First-principles data

ωB97M-V/SMD//B3LYP-D4 with no outer waters gives [As(C2H4NO2)2(OH)]⁰(aq) (seesaw, singlet, ligand bound by 2 amine N and 1 carboxyl O; ligand, in any protonation state: glycinate) an intrinsic atomic orbital charge on As of 1.31 e, a mean intrinsic atomic orbital charge per glycinate ligand of -0.41 e, an intrinsic atomic orbital charge on the hydroxide ligand of -0.48 e and an intrinsic atomic orbital charge on the most positive H of 0.375 e.